Computed values

Q: What does r2SCAN give for a Ga atom (bonded to 4 O; 3.95 Å from the defect) at an O vacancy holding one H (charge -1; as H on metal; the missing O was bonded to 3 In; nearest metals In at 2.0 Å, In at 2.2 Å, In at 2.3 Å, Ga at 3.2 Å and Zn at 3.6 Å) in reduced-density amorphous InGaZnO$_4$ (ρ = 4.75 g cm⁻³) (remark: such values missed their lab check; a learned potential made the glass; it may ionize in a larger cell; metals trap two of the electrons, and in HSE06 such forms are almost never as stable as charge +1)?
A: The ⁷¹Ga C_Q is -8.0 MHz and the EFG tensor asymmetry is 0.74.